When W$_{2}$Mo$_{2}$Se$_{3}$Te$_{5}$ in P3m1 is calculated with optB88-vdW (remark: doubtful: it includes the strain energy of another functional's geometry), the formation energy per atom is -0.22 eV atom⁻¹.